DFT results

crystal & system & method & remark & ruthenium 3d5/2 electron binding energy below the Fermi level after calibration against a single experimental peak [eV] & ruthenium 3d5/2 core-electron binding energy shift (ΔCEBE) from the same level in the substrate [eV] & Ru 3d5/2 XPS shift due to initial-state effects, measured from the substrate's own peak [eV] & final-state contribution to the Ru 3d5/2 core-level shift relative to the substrate peak [eV] \\
\hline
bare Ru(0001) & surface Ru atom (bonded to 9 Ru, and to Mo of the adsorbate; 0.1 Å below the adsorbate-free surface's top heavy atom) beside the adsorbed product of the step MoOCl4 → MoOCl3* + Cl*, coverage 0.99 per nm² & r2SCAN ΔSCF on r2SCAN+rVV10 geometries & its lab check passed, but had no case like this; the product may have lower forms & 279.63 & -0.37 & -0.38 & 0.01 \\